DFT results

dissociative electron ionisation of isolated Pt(PF3) (products: Pt, PF3⁺, 2 e⁻)
functional: ωB97M-V//ωB97X-D3(BJ)
remark: not checked against measurements; includes a large, rough spin-orbit shift; a ground state's spin is unsure
thermochemical onset at 0 K: 14.02 eV